At the LC-ωPBE-D3(BJ)/SMD//B3LYP-D4 level, the aqueous oxidation of the Si-H bond of Si(SiH3)3-H (a cluster model of silicon) by HO2⁻ (4 further explicit waters, etchant at 1 mol/L, multistep oxidation) (remark: this method missed its lab check; the change with temperature is unreliable) shows a log10 of the Eyring rate per bond in s⁻¹ (80 °C, 1 mol/L of etchant) of -6.6.
At the PBE0-D3(BJ)/SMD//B3LYP-D4 level, the aqueous oxidation of the Si-P bond of Si(OH)3-PH2 (a cluster model of phosphorus-doped silicon) by H2O2 (1 M etchant, +3 explicit H2O, multi-step oxidation) (remark: this method missed its lab check; the change with temperature is unreliable; a lower path may exist) shows a log10 of the Eyring rate per bond in s⁻¹ (80 °C, 1 mol/L of etchant) of -2.9.
At the PBE0-D3(BJ)/SMD//B3LYP-D4 level, the HF-assisted Si(NH₂)₃-NH₂ + H2O reaction (aqueous Si–N cleavage, silicon nitride cluster model) (3 additional explicit water molecules, 1 M etchant, associative mechanism) (remark: this method missed its lab check; the change with temperature is unreliable; another of the molecules may react from a side branch more easily; ωB97M-V's Si-N barriers are far below those from measured etch rates) shows a log10 of the Eyring rate per bond in s⁻¹ (80 °C, 1 mol/L of etchant) of 6.7.
According to PBE0-D3(BJ)/SMD//B3LYP-D4, the aqueous oxidation of the Si-H bond of Si-H at a corner of a ten-atom cage cut from silicon and capped with H, as on a (111) face (a cluster model of silicon) by H2O2 with HCl (extra explicit H2O: 3, etchant: 1 M and preassociated, oxidation: single-step) (remark: this method missed its lab check; the change with temperature is unreliable; B3LYP-D4 and ωB97M-V disagree, so the saddle may be misplaced) has a log10 of the Eyring rate per bond in s⁻¹ (80 °C, 1 mol/L of preassociated etchant) of -5.5.
At the ωB97M-V/C-PCM//B3LYP-D4 level, the breaking of the Ga-N bond in a cluster model of GaN, GaF₂(H₂O)-NHGa(OH)₂(H₂O), on reaction with HF₂⁻ in the aqueous phase (3 additional explicit waters, etchant concentration 1 mol/L, via initial coordination of the entering group to the metal) (remark: this method missed its lab check; the change with temperature is unreliable; rough, as its top isn't a saddle; the metal has fewer neighbors than in many solids, so may react far more easily than its film; the metal may hold too few waters; ωB97M-V's barriers on metals are below measured ones; forms with a further bridge, which can be much lower, were left out) shows a log10 of the Eyring rate per bond in s⁻¹ (80 °C, 1 mol/L of etchant) of 6.5.
According to PBE0-D3(BJ)/SMD//B3LYP-D4, Si-O scission by HF with HCl (aqueous, SiO₂ modeled as the cluster Si(OSiH₃)(OH)₂-OH) (3 extra explicit H2O, [preassociated etchant] = 1 M, associative mechanism) (remark: this method missed its lab check; the change with temperature is unreliable) has a log10 of the Eyring rate per bond in s⁻¹ (80 °C, 1 mol/L of preassociated etchant) of 2.3.
According to r²SCAN-D4/SMD//B3LYP-D4, the Si-N bond-breaking reaction in wet etching of silicon nitride by aqueous HF plus H₃O⁺ (cluster model Si(NHSiH₃)₂(NH₂)-NH₂) (3 extra explicit H2O, [preassociated etchant] = 1 M, associative mechanism) (remark: this method missed its lab check; the change with temperature is unreliable; rough, as its top isn't a saddle; ωB97M-V's Si-N barriers are far below those from measured etch rates) has a log10 of the Eyring rate per bond in s⁻¹ (80 °C, 1 mol/L of preassociated etchant) of 7.5.
At the ωB97M-V/C-PCM//B3LYP-D4 level, Al–Sb bond cleavage in Al(OH)₂(H₂O)-SbH₂ (a cluster model of AlSb) by H₃PO₄ in aqueous solution (3 additional explicit waters, etchant concentration 1 mol/L, via initial coordination of the entering group to the metal) (remark: this method missed its lab check; the change with temperature is unreliable; the metal has fewer neighbors than in many solids, so may react far more easily than its film; the metal may hold too few waters; ωB97M-V's barriers on metals are below measured ones) shows a log10 of the Eyring rate per bond in s⁻¹ (80 °C, 1 mol/L of etchant) of 8.1.
At the PBE0-D3(BJ)/SMD//B3LYP-D4 level, Si–N bond scission by aqueous HF/H₃PO₄ in the SiN_x model cluster Si(NH₂)F₂-N(SiH₃)₂ (3 extra explicit H2O, [preassociated etchant] = 1 M, associative mechanism) (remark: this method missed its lab check; the change with temperature is unreliable; another of the molecules may react from a side branch more easily; rough, as its top isn't a saddle; ωB97M-V's Si-N barriers are far below those from measured etch rates) shows a log10 of the Eyring rate per bond in s⁻¹ (80 °C, 1 mol/L of preassociated etchant) of 8.3 and a log10 of the Eyring rate per bond in s⁻¹ (160 °C, 1 mol/L of preassociated etchant) of 7.3.
At the r²SCAN-D4/SMD//B3LYP-D4 level, Ga–P bond cleavage in Ga(OH)₂(H₂O)-PH₂ (a cluster model of GaP) by H₃PO₄ in aqueous solution (3 additional explicit waters, etchant concentration 1 mol/L, via initial coordination of the entering group to the metal) (remark: this method missed its lab check; the metal has fewer neighbors than in many solids, so may react far more easily than its film; the metal may hold too few waters; ωB97M-V's barriers on metals are below measured ones) shows a log10 of the Eyring rate per bond in s⁻¹ (25 °C, 1 mol/L of etchant) of 3.5.
According to PBE0-D3(BJ)/SMD//B3LYP-D4, Si–Ge bond oxidation in SiH₂(GeH₃)-GeH₃ (SiGe cluster model) by aqueous H₂O₂ (one-step oxidation, [etchant] = 1 M, 4 extra explicit H2O) (remark: this method missed its lab check; the change with temperature is unreliable; ωB97M-V's barriers for Ge and SiGe are far above those from measured etch rates) has a log10 of the Eyring rate per bond in s⁻¹ (80 °C, 1 mol/L of etchant) of -5.3.
At the ωB97M-V/C-PCM//B3LYP-D4 level, the In(OH)₂(H₂O)-OSn(OH)₃ cluster (model of an In-, Ga-, Zn- or Sn-based oxide such as IGZO or ITO) undergoing In-O bond cleavage by OH⁻ in aqueous solution (extra explicit H2O: 3, etchant: 1 mol/L, reaction type: hydrolysis) (remark: this method missed its lab check; the change with temperature is unreliable; the metal has fewer neighbors than in many solids, so may react far more easily than its film; the metal may hold too few waters; ωB97M-V's barriers on metals are below measured ones; forms with a further bridge, which can be much lower, were left out) shows a log10 of the Eyring rate per bond in s⁻¹ (80 °C, 1 mol/L of etchant) of 7.4.
According to ωB97M-V/C-PCM//B3LYP-D4, the Si-O bond-breaking step in wet etching of low-k OSG (modeled by the Si(CH₃)(OH)₂-OSiH₃ cluster) by H₃PO₄ plus H₃O⁺ in water (3 extra explicit H2O, [preassociated etchant] = 1 M, associative mechanism) (remark: this method missed its lab check; the change with temperature is unreliable) has a log10 of the Eyring rate per bond in s⁻¹ (80 °C, 1 mol/L of preassociated etchant) of -3.1 and a log10 of the Eyring rate per bond in s⁻¹ (160 °C, 1 mol/L of preassociated etchant) of -2.3.
At the LC-ωPBE-D3(BJ)/SMD//B3LYP-D4 level, Ti–O bond scission in TiF₃-OTi(OH)₃, a molecular model of TiO₂, via acidic hydrolysis with H₃O⁺ in water (extra explicit H2O: 3, etchant: 1 mol/L, reaction type: hydrolysis) (remark: this method missed its lab check; the change with temperature is unreliable; the metal has fewer neighbors than in many solids, so may react far more easily than its film; the metal may hold too few waters; ωB97M-V's barriers on metals are below measured ones; forms with a further bridge, which can be much lower, were left out) shows a log10 of the Eyring rate per bond in s⁻¹ (80 °C, 1 mol/L of etchant) of 6.4 and a log10 of the Eyring rate per bond in s⁻¹ (160 °C, 1 mol/L of etchant) of 7.7.
According to LC-ωPBE-D3(BJ)/SMD//B3LYP-D4, the aqueous cleavage of the Sc-O bond of Sc(OH)F(H2O)-OSc(OH)2(H2O) (a cluster model of Sc2O3) by water (3 further explicit waters, in pure water, hydrolysis) (remark: this method missed its lab check; the change with temperature is unreliable; the metal has fewer neighbors than in many solids, so may react far more easily than its film; the metal may hold too few waters; ωB97M-V's barriers on metals are below measured ones; forms with a further bridge, which can be much lower, were left out) has a log10 of the Eyring rate per bond in s⁻¹ (80 °C, in pure water) of 6.9.
At the ωB97M-V/C-PCM//B3LYP-D4 level, the breaking of the germanium–germanium bond in GeH(GeH₃)₂-GeH₃ (a molecular model of germanium) by the OH⁻ anion with the N(CH₃)₄⁺ cation in water (3 more waters included explicitly, 1 mol dm⁻³ etchant with its components already associated, proceeds directly with no adduct) (remark: this method missed its lab check; the change with temperature is unreliable; ωB97M-V's barriers for Ge and SiGe are far above those from measured etch rates) shows a log10 of the Eyring rate per bond in s⁻¹ (80 °C, 1 mol/L of preassociated etchant) of -3.1.
According to LC-ωPBE-D3(BJ)/SMD//B3LYP-D4, the aqueous oxidation of the Si-Si bond of SiF3-SiH3 (a cluster model of silicon) by H2O2 with F⁻ (3 further explicit waters, etchant at 1 mol/L, its parts already together, multistep oxidation) (remark: this method missed its lab check; the change with temperature is unreliable) has a log10 of the Eyring rate per bond in s⁻¹ (80 °C, 1 mol/L of preassociated etchant) of 0.6.
At the LC-ωPBE-D3(BJ)/SMD//B3LYP-D4 level, the reaction of neutral HF with SiF₃-CF₃ in water that breaks the Si-C bond (cluster model of an as-made or post-plasma low-k film) (3 additional explicit water molecules, 1 M etchant, associative mechanism) (remark: this method missed its lab check; the change with temperature is unreliable) shows a log10 of the Eyring rate per bond in s⁻¹ (80 °C, 1 mol/L of etchant) of -5.8.
According to LC-ωPBE-D3(BJ)/SMD//B3LYP-D4, the aqueous cleavage of the Si-Si bond of SiH2(SiH3)-SiH3 (a cluster model of silicon) by HF2⁻ (no further explicit waters, etchant at 1 mol/L, associative path) (remark: this method missed its lab check; the change with temperature is unreliable; with so few waters the barrier may be far off) has a log10 of the Eyring rate per bond in s⁻¹ (80 °C, 1 mol/L of etchant) of -2.1.
According to LC-ωPBE-D3(BJ)/SMD//B3LYP-D4, Si–N bond scission by aqueous HF/H₃PO₄ in the SiN_x model cluster Si(NH₂)(OH)₂-NH₂ (3 extra explicit H2O, [preassociated etchant] = 1 M, associative mechanism) (remark: this method missed its lab check; the change with temperature is unreliable; ωB97M-V's Si-N barriers are far below those from measured etch rates) has a log10 of the Eyring rate per bond in s⁻¹ (80 °C, 1 mol/L of preassociated etchant) of 2.4 and a log10 of the Eyring rate per bond in s⁻¹ (160 °C, 1 mol/L of preassociated etchant) of 4.5.
At the PBE0-D3(BJ)/SMD//B3LYP-D4 level, the aqueous cleavage of the Si-As bond of SiH2(OH)-AsH2 (a cluster model of arsenic-doped silicon) by HF2⁻ with NH4⁺ (3 extra explicit H2O, [preassociated etchant] = 1 M, associative mechanism) (remark: this method missed its lab check; the change with temperature is unreliable) shows a log10 of the Eyring rate per bond in s⁻¹ (80 °C, 1 mol/L of preassociated etchant) of 4.0.
According to r²SCAN-D4/SMD//B3LYP-D4, the aqueous cleavage of the Si-O bond of Si(OSiH3)(CH3)2-OSiH3 (a cluster model of a low-k organosilicate) by HF2⁻ with NH4⁺ (3 further explicit waters, etchant at 1 mol/L, its parts already together, associative path) (remark: this method missed its lab check; the change with temperature is unreliable) has a log10 of the Eyring rate per bond in s⁻¹ (80 °C, 1 mol/L of preassociated etchant) of 0.5.
According to ωB97M-V/C-PCM//B3LYP-D4, the aqueous cleavage of the Ge-Ge bond of Ge(GeH₃)₂(OH)-GeH₃ (a cluster model of germanium) by acid hydrolysis with H₃O⁺ (3 extra explicit H2O, [etchant] = 1 M, direct route, no adduct) (remark: this method missed its lab check; the change with temperature is unreliable; probably too high, as the hydronium must stay beside the bond; ωB97M-V's barriers for Ge and SiGe are far above those from measured etch rates) has a log10 of the Eyring rate per bond in s⁻¹ (80 °C, 1 mol/L of etchant) of -16.1 and a log10 of the Eyring rate per bond in s⁻¹ (160 °C, 1 mol/L of etchant) of -12.6.
At the r²SCAN-D4/SMD//B3LYP-D4 level, Si–O bond cleavage in Si(OH)₂F-OSi(OH)₃ (a cluster model of SiO₂) by HF in aqueous solution (2 additional explicit water molecules, 1 M etchant, associative mechanism) (remark: this method missed its lab check; the change with temperature is unreliable) shows a log10 of the Eyring rate per bond in s⁻¹ (80 °C, 1 mol/L of etchant) of 6.4.
At the r²SCAN-D4/SMD//B3LYP-D4 level, the SiH₃-SiH₃/OH⁻ etch reaction (silicon cluster model, Si-Si bond breaking, aqueous) (4 additional explicit water molecules, 1 M etchant, associative mechanism) (remark: this method missed its lab check; the change with temperature is unreliable) shows a log10 of the Eyring rate per bond in s⁻¹ (80 °C, 1 mol/L of etchant) of 4.1.
At the LC-ωPBE-D3(BJ)/SMD//B3LYP-D4 level, the breaking of the Zr-O bond in a cluster model of ZrO₂, Zr(OH)₃-OZr(OH)₃, on reaction with OH⁻ in the aqueous phase (extra explicit H2O: 3, etchant: 1 mol/L, reaction type: hydrolysis) (remark: this method missed its lab check; the change with temperature is unreliable; the metal has fewer neighbors than in many solids, so may react far more easily than its film; the metal may hold too few waters; ωB97M-V's barriers on metals are below measured ones; forms with a further bridge, which can be much lower, were left out) shows a log10 of the Eyring rate per bond in s⁻¹ (80 °C, 1 mol/L of etchant) of 5.6.
According to ωB97M-V/C-PCM//B3LYP-D4, H₃PO₄-mediated Si–Ge bond hydrolysis in Si(OH)₃–GeH₃ (SiGe cluster model) in water (3 additional explicit water molecules, 1 M etchant, associative mechanism) (remark: this method missed its lab check; the change with temperature is unreliable; ωB97M-V's barriers for Ge and SiGe are far above those from measured etch rates) has a log10 of the Eyring rate per bond in s⁻¹ (80 °C, 1 mol/L of etchant) of -1.7 and a log10 of the Eyring rate per bond in s⁻¹ (160 °C, 1 mol/L of etchant) of -1.0.
At the r²SCAN-D4/SMD//B3LYP-D4 level, the aqueous oxidation of the Si-H bond of SiH(OH)2-H by HO2⁻ (3 further explicit waters, etchant at 1 mol/L, multistep oxidation) (remark: this method missed its lab check; the change with temperature is unreliable) shows a log10 of the Eyring rate per bond in s⁻¹ (80 °C, 1 mol/L of etchant) of 7.7.
At the PBE0-D3(BJ)/SMD//B3LYP-D4 level, Sn–O bond cleavage in Sn(OH)-OSnOH (a cluster model of SnO) by HCl in aqueous solution (microsolvated by 3 additional H2O, c(preassociated etchant) = 1 mol/L, entering ligand first adds to the metal center) (remark: this method missed its lab check; the change with temperature is unreliable; rough, as its top isn't a saddle; the metal has fewer neighbors than in many solids, so may react far more easily than its film; the metal may hold too few waters; ωB97M-V's barriers on metals are below measured ones; forms with a further bridge, which can be much lower, were left out) shows a log10 of the Eyring rate per bond in s⁻¹ (80 °C, 1 mol/L of preassociated etchant) of 9.5.
At the r²SCAN-D4/SMD//B3LYP-D4 level, the reaction of H₃PO₄(aq) with the low-k SiOCH model cluster Si(CH₃)(OH)₂-OSiH₃ that cleaves the Si–O bond (4 additional explicit water molecules, 1 M etchant, associative mechanism) (remark: this method missed its lab check; the change with temperature is unreliable) shows a log10 of the Eyring rate per bond in s⁻¹ (80 °C, 1 mol/L of etchant) of 1.1 and a log10 of the Eyring rate per bond in s⁻¹ (160 °C, 1 mol/L of etchant) of 1.2.
At the r²SCAN-D4/SMD//B3LYP-D4 level, the aqueous cleavage of the Si-Si bond of SiH(NH2)2-SiH3 (a cluster model of silicon-rich nitride) by F⁻ (3 additional explicit water molecules, 1 M etchant, associative mechanism) (remark: this method missed its lab check; the change with temperature is unreliable) shows a log10 of the Eyring rate per bond in s⁻¹ (80 °C, 1 mol/L of etchant) of 3.7.
At the LC-ωPBE-D3(BJ)/SMD//B3LYP-D4 level, the aqueous cleavage of the Si-N bond of SiF3-N(SiH3)2 (a cluster model of silicon nitride) by HF2⁻ (1 further explicit water, etchant at 1 mol/L, associative path) (remark: this method missed its lab check; the change with temperature is unreliable; with so few waters the barrier may be far off; ωB97M-V's Si-N barriers are far below those from measured etch rates) shows a log10 of the Eyring rate per bond in s⁻¹ (80 °C, 1 mol/L of etchant) of 5.4.